Simulation summary

Crystal; Symmetry; Method; Formation energy from the elements [eV/atom]
Zr₆Co₂₃; #225; r2SCAN+rVV10; -0.20
Pd₈SiSe₁₅O₄₀; #1; HSE06+D3; -0.70